Calculated properties

As measured, unstrained HfB2 (P6/mmm) has a band gap of 0 eV (a metal, no gap). Within OFR2, AlB2-type HfB₂ (P6/mmm) (+0.75% biaxial strain in the (10-10) plane) is found to have a calculated E_gap of 0.00 eV. intermetallic W₄Nb₃Mo (Cm) was studied in HISS+SOC, where its calculated E_gap equals 0.00 eV. francium copper silver oxide (Fr₂CuAgO₄) (Amm2) (+1% uniaxial strain along [100]) was studied in GGA-PBEsol, where its calculated E_gap equals 0.95 eV. brownmillerite-type Sr₂In₂O₅ was studied in DD-PBE0, where its calculated E_gap equals 3.10 eV. Within BEEF-vdW, TaCoNi2 (Fmmm) is found to have a calculated E_gap of 0.00 eV. Within HSE06, Ag2In2Te3Se (C2) is found to have a calculated E_gap of 0.96 eV. Within optB88-vdW, ZrPtSe₂Te₂ (P3m1) (+1.5% uniaxial strain along [11-20]) is found to have a calculated E_gap of 0.00 eV. Within PBEsol+SOC, intermetallic Ni₄Au (R3̄m) (at 8 GPa) is found to have a calculated E_gap of 0.00 eV. Sn₃S₂Se₄ (P3̄m1) was studied in PBE0, where its calculated E_gap equals 2.09 eV. cadmium platinum oxide (Cd₂PtO₄) (Pbam) was studied in revM11, where its calculated E_gap equals 7.95 eV. Within HSE06, calcium scandium zirconium oxide (CaSc₂ZrO₆) (R3) is found to have a calculated E_gap of 6.08 eV. Within HSE06, SnSTe (P6̄m2) is found to have a calculated E_gap of 0.00 eV.